Simulation summary

* O diffusion along the Σ3 (111)[1-10] symmetric tilt grain boundary in bcc Ta: RPBE (remark: the same calculation in r2SCAN missed its lab check) energy of substitutional O relative to the lowest-energy O configuration there 0.46 eV, interstitial oxygen energy relative to the most stable oxygen state there 0.00 eV
* O diffusion along the Σ19 (116)[1-10] symmetric tilt grain boundary in bcc Mo: r2SCAN meta-GGA (remark: this method missed its lab check) energy of substitutional O relative to the lowest-energy O configuration there 1.00 eV, interstitial oxygen energy relative to the most stable oxygen state there 0.00 eV
* O diffusion along the coincidence interface of Rh(111) with TiN(001), matched at 16:11 surface cells, rotated by 4.3°, TiN strained by 2.4% and -0.8%: RPBE (remark: the same calculation in r2SCAN missed its lab check; an idealized interface) energy of substitutional O relative to the lowest-energy O configuration there 0.00 eV, interstitial oxygen energy relative to the most stable oxygen state there 0.10 eV
* oxygen diffusion along the CSL heterointerface of Rh(111) and β-phase Si3N4(0001), commensurate 25:3 interface supercell, rotated 30°, Si3N4 strained 2%/2%: RPBE (remark: the same calculation in r2SCAN missed its lab check; an idealized interface) energy of substitutional O relative to the lowest-energy O configuration there 0.00 eV